| formula | space group | case | method | remark | result | experimental value |
|---|---|---|---|---|---|---|
| wurtzite GaP(10$\bar{1}$0) surface | P6$_3$mc | 6.6 Å film | DFT-PBEsol | - | ionization potential (IP) 5.30 eV | GaP (F-43m): ionisation energy = 6 eV (approximate) |
| AlAs | - | (10-10) film, about 14 Å thick | LAK | - | electron affinity (EA) 3.61 eV | - |
| Ga$_4$TeSe$_2$S | P3m1 | P incorporated on the S sublattice, 1 in 4 | PBE+D3(BJ) | doubtful | total magnetization of the cell 0.166 Bohr magnetons; maximum local spin moment 0.017 Bohr magnetons | - |
| Sc$_4$GeTe$_7$ | P$\bar{3}$m1 | - | DFT-HSE06 | - | computed largest energy gap near the Fermi level 1.056 eV; computed occupied-unoccupied gap 1.056 eV | - |
| ordered Hf$_{0.5}$Zr$_{0.5}$O$_2$ | Pc | neutral O self-interstitial, 24-atom cell | DFT-PBE | - | computed largest energy gap near the Fermi level 3.486 eV; computed occupied-unoccupied gap 3.486 eV | - |
| BiOBr | - | sheet | rSCAN | - | ionization potential (IP) 7.65 eV | - |
| MgHg$_2$S$_3$(11$\bar{2}$0) surface | P3m1 | 6.2 Å film | PBEsol+D3(BJ) | - | computed VBM–CBM gap 1.45 eV | - |
| ZrSnS$_4$ | P2/m | sheet, 1 layer | DFT-HSE06 | - | electron affinity (EA) 6.04 eV | - |
| wurtzite MgO | P63mc | - | DFT-r2SCAN | - | a 3.289 Å; cell parameter along the c axis 5.034 Å | - |
| cubic BaSnO3 | Pm-3m | - | DFT-r2SCAN | - | computed largest energy gap near the Fermi level 1.654 eV; computed occupied-unoccupied gap 1.654 eV | band gap = 3.1 eV (perovskite) |
| Hf$_3$C$_2$N | Immm | - | PET-OMAD-S (machine-learned potential) | - | volume per atom 12.0 Å3/atom | - |
| alpha-cristobalite SiO2 | P41212 | (001) surface, 6.8 Å film | HSE06@PBE | - | computed VBM–CBM gap 5.61 eV | bulk SiO2 (quartz, P3121): band gap = 9.0 eV (approximate) |
| Mg$_5$ZnO$_6$(100) surface | C2/m | 19.0 Å film | SevenNet-l3i5 (machine-learned potential) | - | surface energy per unit area 0.83 J/m² | - |
| Ca3ZnCu2O6 | P2/m | - | rev-vdW-DF2 | - | average DOS within approximately ±0.4 eV of the Fermi level 0.147 states/eV per atom | - |
| WMoN2 | P3m1 | - | DFT-PBE | - | computed VBM–CBM gap 0.00 eV | - |
| monoclinic CaC$_2$-II(010) surface | - | 6.1 Å film | DFT-r2SCAN | - | ionization potential (IP) 5.14 eV | - |
| ordered Sn$_{0.25}$Si$_{0.75}$ | P$\bar{4}$m2 | neutral Sn antisite on the Si site (next to 4 Si), 32-atom cell | HSE06@PBE | - | computed largest energy gap near the Fermi level 0.766 eV; computed occupied-unoccupied gap 0.766 eV | - |
| ordered Zr$_{0.5}$Ti$_{0.5}$Si(010) surface | P2$_1$/m | 7.4 Å film | PET-MAD-S 1.6 (machine-learned potential) | - | surface energy per unit area 1.98 J/m² | - |
| ordered PdTe$_{0.5}$Se$_{1.5}$ | P2$_1$ | sheet, 2 layers | PBE+rVV10L | doubtful: it includes the strain energy of another functional's geometry | cleavage energy 0.45 J/m² | - |
| KF | - | (110) film, about 11 Å thick, with Ag for the outermost K | DFT-r2SCAN | - | ionization potential (IP) 6.50 eV | - |
| TaSiC$_2$ | R3m | neutral vacant Si site, 28-atom cell | DFT-r2SCAN | - | mean radial shift ⟨Δr⟩ of the defect's first neighbours (negative if inward) 0.361 Å; maximum displacement of a host atom from its unrelaxed position 0.406 Å | - |
| wurtzite AlN(11$\bar{2}$0) surface | - | 4.7 Å film | DFT-PBE | - | electron affinity (EA) 3.33 eV | AlN (wurtzite, P63mc): electron affinity = 1.9 eV (298 K) |
| GaPO$_4$(100) surface | I$\bar{4}$ | 7.4 Å film | DFT-PBEsol | - | electron affinity (EA) 5.40 eV | - |
| α-SnO | P4/nmm | sheet, 5 layers | DFT (LDA) | - | electron affinity (EA) 4.27 eV | SnO (P4/nmm): electron affinity = 3.8 eV (printed film about 4 nm thick, UPS) |